Computed values

Task: estimate the r2SCAN+rVV10 result for a Hf atom (bonded to 4 Br) of gaseous hafnium tetrabromide (HfBr4) (one molecule in free space).
Answer: r(Hf-Br) 2.45 Å

Task: estimate the B2GP-PLYP-D3(BJ)//ωB97X-D3(BJ) result for the reaction SiHCl<sub>2</sub>I(g) + e⁻ → SiHClI(g) + Cl⁻(g) (remark: not checked against measurements).
Answer: minimum energy thermochemically required for the reaction at 0 K 1.01 eV

Task: estimate the r2SCAN+rVV10 result for the NH<sub>2</sub> adsorption complex on Si<sub>0.5</sub>Ge<sub>0.5</sub>(100)-(2x1) at an chlorine coverage of one atom per dimer atom (not dissociated, surface concentration 0.82E14 cm-2) (remark: distant slab atoms move, so it may depend on the cell's size; one random arrangement of the alloy; at best metastable, as a reacted form is lower in r2SCAN+rVV10; a bond of the surface opens).
Answer: deformation energy of the substrate 1.44 eV, adsorbate strain energy (distortion/interaction analysis) 0.02 eV, adsorbate-slab interaction energy, excluding deformation energies -3.54 eV, E<sub>ads</sub>,nl (nonlocal dispersion part of the adsorption energy) -0.18 eV, ΔE<sub>ZPE</sub> on adsorption 0.20 eV and highest harmonic vibrational frequency of the adsorbate 3500 cm⁻¹

Q: What does ωB97M-V//ωB97X-D3(BJ) give for the reaction GaH<sub>2</sub>(OH<sub>2</sub>)(g) + e⁻ → GaH(OH<sub>2</sub>)(g) + H⁻(g) (remark: not checked against measurements)?
A: The minimum energy thermochemically required for the reaction at 0 K is 0.97 eV.